When the band of the Si-O stretch of OH bonded to Si (mixed with the motion of the slab's own bonds; the lower in wavenumber of 2 such; 2 modes per cell) at the reacting site before the step O-HfCl3* + O → O-HfOCl2* + Cl (earlier: HfCl4 binds at O-H and loses Cl as HCl) on (101)-oriented alpha-cristobalite SiO2 with 4.9 Q3 Si-OH surface sites per nm² (1.6 nm² surface cell) is calculated with DFT-PBEsol (remark: not checked against measurements; rough, from few k-points), the IR band intensity per simulation cell (sum over both field directions parallel to the surface) is 170 km/mol.